Simulation summary

extra Ge atom in phosphosilicate glass with one P to eight Si, charge state +3, averaged over the lowest-energy site in each cell; DFT (r2SCAN) (remark: this method missed its lab check; the glass is a bond-switching model); nearest-neighbour distance from Ge: 1.75 Å